DFT results

Crystal  System  Functional  Remark  Result
Si on C's site near the interface of nitrided SiO2 on the polar faces of 4H-SiC  5.8 Å into the 4H-SiC from interface 2, the C face, (000-1), of 4H-SiC against nitrided SiO2, at a site bonded to 4 Si  DFT (r2SCAN)  one site in one model; the same calculation in HSE06 missed its lab check  effective correlation energy U_eff at charge state +1 0.43 eV
O vacancy in the near-interface region of SiO2 on polar-face Al0.25Ga0.75N  d = 1.4 Å into a-SiO2 from the metal-polar (0001) Al0.25Ga0.75N interface (#1), site coordinated by 1 Ga and 2 Si  DFT (r2SCAN)  one site in one model; includes a wider rearrangement of the stack; the carrier is trapped on other atoms nearby; not converged with the cell's size; the same calculation in HSE06 missed its lab check  effective correlation energy U_eff at charge state +1 0.09 eV; effective correlation energy U_eff at charge state 0 0.84 eV